formula; symmetry; functional; result
Na4Pu3AsS8; R-3m; DFT-r2SCAN; "energy separation to the next valence band of the same spin 0.00 eV; ΔE to VB top of opposite spin 1.43 eV"
La4Y15Sc; P4/mmm; DFT-r2SCAN; "Sc 3d orbital occupancy per atom 1.7; centroid of the occupied Sc 3d PDOS (EF = 0) -0.71 eV"
CdSbO2I; P21/m; r2SCAN shifted to the HSE06 gap; "refractive index at 589 nm for light polarized along b 2.38; n(589 nm) nearly ⊥ bc 2.42; principal index of refraction at λ = 589 nm with vibration direction 6° from c 2.51"
AgIn2S4; Fd-3m; DFT-r2SCAN; "partial DOS of Ag 4d states at EF per eV and Ag atom 1.12; partial DOS of In 5s states at EF per eV and In atom 0.013; partial DOS of In 5p states at EF per eV and In atom 0.027; partial DOS of S 3p states at EF per eV and S atom 1.39"